Simulation summary

* rock salt zirconium mononitride in Fm-3m, cubic: DFT (PBE) heat of formation -1.84 eV per atom [measured: formation enthalpy = -87 kcal/mol (298 K)]
* ZrTa3Si4 in Pmm2, orthorhombic: PET-MAD-S 1.6 (machine-learned potential) heat of formation -0.30 eV per atom
* SrZnOsO4 in I4mm, tetragonal: MACE-MPA-0 (machine-learned potential) heat of formation -1.50 eV per atom
* In3Al5P8 in Cm, monoclinic: DFT (PBEsol) heat of formation -0.43 eV per atom
* Rh4PAs in R-3m, rhombohedral: PET-OMat-S (machine-learned potential) heat of formation -0.60 eV per atom
* CeFeCoGe2 in I-4m2, tetragonal: DFT (PBEsol) heat of formation -0.57 eV per atom
* ZrSiC2 in R3m, rhombohedral: r2SCAN meta-GGA heat of formation -0.11 eV per atom
* NbWS4 in Cm, monoclinic: DFT-LDA (remark: doubtful: it includes the strain energy of another functional's geometry) heat of formation -1.22 eV per atom
* Cs4P3Cl3 in Cm, monoclinic: LAK (remark: doubtful: it includes the strain energy of another functional's geometry) heat of formation -1.30 eV per atom
* Pt2CoNi in I-4m2, tetragonal: SCAN (remark: doubtful: it includes the strain energy of another functional's geometry) heat of formation -0.18 eV per atom
* Y4Bi2NbSbO14 in C2/m, monoclinic: DFT (PBE) heat of formation -2.59 eV per atom
* Fe4Pt in R-3m, rhombohedral: BLYP (remark: doubtful: it includes the strain energy of another functional's geometry) heat of formation -0.09 eV per atom
* MnFePtNi in Pmm2, orthorhombic: PET-OMat-S (machine-learned potential) heat of formation -0.15 eV per atom
* YbMn2SbBi in P3m1: MACE-MPA-0 (machine-learned potential) heat of formation -0.12 eV per atom
* HfVSe2Te2, two-dimensional structure: DFT (PBEsol) heat of formation -0.73 eV per atom
* Mo4S5SeTe2 in P3m1: SCAN (remark: doubtful: it includes the strain energy of another functional's geometry) heat of formation -0.72 eV per atom
* HfSnS4 in I212121: DFT (PBE) heat of formation -0.81 eV per atom
* Ta2TiCN2 in Cm, monoclinic: SCAN (remark: doubtful: it includes the strain energy of another functional's geometry) heat of formation -1.03 eV per atom
* ThCo2Ge2 in P4/nmm, spins ferromagnetic: DFT (PBEsol) heat of formation -0.67 eV per atom
* Cd2SSe in R3m, rhombohedral, R3m atomic arrangement with 12% mixed pairs: DFT (PBE) heat of formation -0.62 eV per atom
* Hg7S5Se2 in R3m: DFT (PBE) (remark: doubtful: it includes the strain energy of another functional's geometry) heat of formation -0.13 eV per atom
* WMoSe4 in P-6m2, hexagonal: rev-vdW-DF2 heat of formation -0.62 eV per atom
* Bi6Se2Te7 in C2/m, monoclinic: r2SCAN+rVV10 (remark: doubtful: it includes the strain energy of another functional's geometry) heat of formation -0.30 eV per atom
* NaAgB2H8 in P3m1: DFT (PBEsol) heat of formation -0.10 eV per atom